First-principles data

1. bare Mo(110) slab, MoCl5 adsorbed on a full inhibitor layer of trimethylamine (bound by NMe3 → C3H8N* + ½ H2; 3.3 per nm²), surface cell area 1.54 nm²: r2SCAN+rVV10 (remark: the inhibitors move aside, over an unknown barrier) shortest distance from the molecule's Cl to the surface's Mo 2.48 Å, shortest distance from the molecule's Mo to the surface's Mo 2.65 Å, height of the precursor's Mo above the undisturbed layer's top heavy atom -1.2 Å, net Bader charge of the adsorbed molecule -2.30 e